Within PBEsol0, La3Ti2N3O4 (I-4m2) is found to have a theoretical energy band gap of 2.9 eV.

WTi2VO8 (Pmmm) (-0.5% uniaxial strain along [100]) was studied in GGA-PBE, where its first-shell O bond distance (max.) equals 2.029 angstrom and its average lateral strain equals 0.163 %.

InAlO3 (R3m) was studied in SevenNet-0+D3(BJ) (machine-learned potential), where its formation energy per atom equals -2.0 eV atom⁻¹.

SnSi5Ge6 (P-4m2) ([110]–[001] shear strain: +2.25%) was studied in GGA-PBE, where its ΔE vs. the undeformed cell equals 2.157 meV atom⁻¹ and its τ equals 1.324 GPa.